First-principles data

DFT-r2SCAN gives an O atom (bonded to 2 Ga and 1 Zn; 2.50 Å from the defect) at an O vacancy (charge 0; the missing O was bonded to 2 In, 1 Ga and 1 Zn; nearest metals Zn at 1.8 Å, In at 1.9 Å, In at 2.7 Å, Ga at 3.3 Å and Ga at 3.5 Å) in InGaZnO4 (amorphous, quench rate = 270 K/ps) (remark: not checked against measurements; a learned potential made the glass; includes a lasting rearrangement of the glass; with the core hole its sign may differ) a ΔEB(O 1s, initial state) with respect to the pristine-film O average of 0.01 eV and an initial-state ΔBE(O 1s) vs. the same atom without the defect of -0.06 eV.